DFT-r2SCAN predicts that F on O's site next to Ge on Y's site in cubic Y2O3 [Ia-3] (charge 0, on the Y site with 6 O at 2.28 Å) (remark: such values missed their lab check, which had only other elements) has an initial-state chemical shift of the yttrium 3d binding energy for one atom 2.8 Å from the centre of the defect, referenced to the perfect lattice of 0.12 eV, an initial-state chemical shift of the yttrium 3d binding energy for one atom 2.9 Å from the centre of the defect, referenced to the perfect lattice of 0.03 eV, an initial-state chemical shift of the yttrium 3d binding energy for one atom 3.1 Å from the centre of the defect, referenced to the perfect lattice of 0.19 eV, an initial-state chemical shift of the yttrium 3d binding energy for one atom 4.3 Å from the centre of the defect, referenced to the perfect lattice of -0.20 eV, an yttrium 3d initial-state core-level shift (CLS) in binding energy with respect to the pristine crystal, for the one atom with the lower value among 2 inequivalent types 4.5 Å from the center of the defect of -0.18 eV and an initial-state Y 3d core-level binding energy shift relative to the pristine crystal, averaged over 2 atoms at 4.5 Å from the defect center (higher value of 2 inequivalent site types at that distance) of 0.04 eV.
DFT-r2SCAN gives a Si atom (bonded to 2 O at 1.63 to 1.71 Å, 1 N at 1.76 Å and 1 Si at 2.56 Å; 1.4 Å from the defect's centre; 2.0 Å into the amorphous SiO2 from the electrode's outer plane) at an O vacancy (2.0 Å into the amorphous SiO2 from the electrode's outer plane) in a stack of a-SiO2 between two TiN(001) contacts (1.7 extra O/nm²) (remark: one small model of the interface) a ground-state net Bader charge on the silicon atom of 2.34 e and a number of extra electrons on the core-ionised atom in bands within approximately 1 eV of the Fermi level of 0.06.
r²SCAN+rVV10 on rev-vdW-DF2 geometries gives an ordered monolayer of the phosphonic acid C6H7O3P (R-PO(OH)2 → RPO3H* + ½ H2, R = phenyl) on clean Ir(111) (areal density 5.24 nm⁻², 2-molecule supercell) (remark: this kind of calculation missed its lab check; such changes were mostly too negative) an overlayer-induced change in work function ΔW of -3.19 eV.
transition-state theory on rev-vdW-DF2//r²SCAN+rVV10 predicts that the reaction AsH2C(CH3)3(g) + CH3* → AsHC(CH3)3* + CH4(g) (exchange with a surface group; the molecule's H atom bonds to the surface group's C atom, and the rest of the molecule stays on the surface) at a surface Ga atom on otherwise clean GaAs(110) surface (H on an adjacent As, 1.35 nm² surface cell) (remark: not checked against measurements) has a log10 of the surface reaction rate constant in s⁻¹, starting from the adsorbed state, at 400 °C of 4.1, a log10 of the surface reaction rate constant in s⁻¹, starting from the adsorbed state, at 550 °C of 5.6 and a log10 of the surface reaction rate constant in s⁻¹, starting from the adsorbed state, at 700 °C of 6.7.